First-principles data

CaCu5-type GdCo₅, Lu(Gd) center, 1-in-6 replacement by PET-OMat-S (machine-learned potential) (remark: not the ground state) => substitution energy -0.35 eV
Li₂Si (R-3m, #166), Zn(Li) center (11-fold site), 1-in-16 replacement by PBE+D3 => substitution energy 0.15 eV
Ta₂W₂Se₇Te (P1, #1), Cl(Se) center (site 6 of 7), 1-in-14 replacement by PET-MAD-S 1.6 (machine-learned potential) (remark: doubtful: it includes the strain energy of another functional's geometry) => substitution energy -0.32 eV
TiMo₇N₈ (P3m1, #156), P(N) center (site 2 of 4), 1-in-16 replacement by PET-MAD-S 1.6 (machine-learned potential) => substitution energy 1.85 eV
RuSbAs (Pmn2₁, #31), P(As) center, -1% biaxial strain in the (010) plane (indexed on the ordered cell), 1 in 8 by PET-OMat-S (machine-learned potential) => substitution energy -0.24 eV
marcasite CrSb₂, Si(Sb) center, 1-in-16 replacement by PBE (remark: not the ground state) => substitution energy 0.63 eV
BC8 C, Al(C) center, 1-in-32 replacement by SCAN (remark: doubtful: it includes the strain energy of another functional's geometry) => substitution energy 5.18 eV
corundum-type In₂S₃, Cd(In) center, 1-in-12 replacement by SevenNet-0 (machine-learned potential) => substitution energy 0.44 eV
Sb₄SeTe₅ (P2/m, #10), P(Se) center, 1-in-4 replacement by r²SCAN+D3(BJ) (remark: doubtful) => substitution energy 1.21 eV
rock salt PbTe, Br(Te) center, 1-in-16 replacement by PBEsol (remark: doubtful) => substitution energy -0.49 eV
ilmenite NaBiO₃ (R-3, #148), Mg(Na) center, 1-in-6 replacement by PBE => substitution energy -1.98 eV
HgP₄ (P2₁/c, #14), S(P) center (next to 2 P), 1-in-24 replacement by r²SCAN => substitution energy 0.74 eV
Cu2Cd3Sn3O8 (C2), Al substituting for Sn (site 2 of 2), 1 in 6 by PBEsol => substitution energy -2.20 eV
Mg2Zn4S3Te3 (Cm), In substituting for Zn (next to 1 S and 3 Te), 1 in 12 by r²SCAN => substitution energy 1.71 eV
Co2Pd (P-3m1), Fe substituting for Co, 1 in 18 by LDA => substitution energy -0.01 eV
Hf₂Ta₂NbC₅ (Cm, #8), Pb(Ta) center (site 2 of 2), 1-in-6 replacement by r²SCAN => substitution energy 7.76 eV
In₃P₂Sb (P3m1, #156), S(Sb) center, 1-in-4 replacement by PBEsol (remark: doubtful) => substitution energy -0.71 eV
ferroelectric LiTaO3 (R3c), W substituting for Ta, 1 in 8 by PBE => substitution energy 3.45 eV
HfSiC₂ (P6₃mc, #186), Ga(Si) center, +0.8% biaxial strain in the (0001) plane (indexed on the ordered cell), 1 in 8 by PBEsol => substitution energy 1.69 eV
GaAs (P3m1, #156), Cd(Ga) center, 1-in-18 replacement by PBEsol (remark: doubtful: it includes the strain energy of another functional's geometry) => substitution energy 1.00 eV
Sn₂S₃Se (P2/m, #10), Cl(Se) center, 1-in-4 replacement by PBE+D3 (remark: doubtful: it includes the strain energy of another functional's geometry) => substitution energy -0.75 eV
Al₃B₂P₅ (Cm, #8), C(P) center (next to 1 Al and 3 B), 1-in-15 replacement by PBEsol (remark: doubtful: it includes the strain energy of another functional's geometry) => substitution energy 2.68 eV
TiMoCN (P3m1), F substituting for C (site 2 of 2), 1 in 8 by LDA (remark: doubtful: it includes the strain energy of another functional's geometry) => substitution energy -2.59 eV
ZrNbMo₂S₈ (P3m1, #156), In(Mo) center (site 2 of 2), 1-in-6 replacement by vdW-DF-C09 (remark: doubtful: it includes the strain energy of another functional's geometry) => substitution energy 4.04 eV
CaCdF₄ (R-3m, #166), Au(Ca) center, 1-in-4 replacement by PBE => substitution energy 9.95 eV
PbSn₂SSe₂ (P3m1, #156), Bi(Pb) center, 1-in-4 replacement by PBEsol => substitution energy 0.93 eV
RuNiGe2 (Pmn21), Ir substituting for Ru, 1 in 8 by r²SCAN => substitution energy 0.02 eV
TiMo2ReS8 (Pmm2), N substituting for S (next to 2 Mo and 1 Ti), 1 in 16 by optB88-vdW (remark: doubtful: it includes the strain energy of another functional's geometry) => substitution energy 1.44 eV
In₂GaAl₂P₅ (Cm, #8), Sb(P) center (site 3 of 5), 1-in-15 replacement by r²SCAN => substitution energy 0.77 eV
ScHf₃ (P6₃/mmc, #194), Y(Sc) center, 1-in-6 replacement by PET-OMat-S (machine-learned potential) => substitution energy 0.45 eV
Ga2AlAsSb2 (P3m1), Si substituting for Sb (next to 3 Al and 1 Ga), 1 in 8 by r²SCAN (remark: doubtful: it includes the strain energy of another functional's geometry) => substitution energy 1.00 eV
CsEuSi₄ (Pmmm, #47), In(Si) center (8-fold site), 1-in-16 replacement by MACE-MPA-0 (machine-learned potential) => substitution energy 0.23 eV